At the r2SCAN level, interstitial K in 3C-SiC (space group F-43m) shows a distance from the K atom to its nearest neighbour, C (charge +1) of 2.00 Å and a distance from the K atom to its nearest neighbour, C (charge 0) of 2.00 Å.